r2SCAN meta-GGA run on ordered ScIn₀.₅Ga₀.₅O₃ (space group R3), +3% strain applied along the [11̄00] axis (remark: doubtful) finished: mh* (harmonic average over directions) = 1.994 mₑ
DFT (PBEsol) run on Ti2Au (space group I4/mmm), at 1.5 GPa (remark: doubtful) finished: electronic density of states near the Fermi level (within about 0.2 eV) = 0.484 states/eV per atom
DFT (PBEsol) run on AuTlMn₃O₈ (space group Cm) finished: ΔHf = -1.28 eV atom⁻¹
DFT (PBE) run on Ba2TiTaO6 (space group P4/mmm), +0.8% uniaxial strain along [001] finished: electronic density of states near the Fermi level (within about 0.2 eV) = 0.233 states/eV per atom